First-principles data

[hybrid DFT (HSE06)] Nb3Ir (Pm-3n), zinc-on-iridium substitution, substituted fraction x = 1/8: D(E) averaged from about 0.4 eV below to about 0.4 eV above E_F = 0.537 states/eV per atom
[r2SCAN+rVV10+SOC] PbSnSSe (P21/m), bromine-on-selenium substitution, substituted fraction x = 1/8 (remark: doubtful: it includes the strain energy of another functional's geometry): energy of substitution = -0.14 eV
[PET-OMat-S+D3(BJ) (machine-learned potential)] Cd3Hg2Se5 (Cm), magnesium-on-cadmium substitution (site 2 of 2), substituted fraction x = 1/9: energy of substitution = -1.30 eV
[DFT-PBEsol] ScSe (11-20) (P-6m2), film 9.0 angstroms in thickness: WF = 3.35 eV